DFT results

| Compound | Space group | Functional | Remark | E_mix (ref. LiF and AgF, both Fm-3m) [meV atom⁻¹] |
|---|---|---|---|---|
| Li3AgF4 | Pm-3m | WC | doubtful: it includes the strain energy of another functional's geometry | 199.4 |